Simulation summary

When the (Ge_Si + Co_i) complex in Si (charge +1, spin 1, about C2v symmetry, nucleus: Si with 4 Si at 2.35 to 2.39 Å and 1 Co at 2.42 Å, 2.42 Å from the atom with the most spin, mean of 2 alike) is calculated with DD-PBE0 on HSE06 geometries, the atomic spin population (Voronoi partitioning) is 0.044 electrons.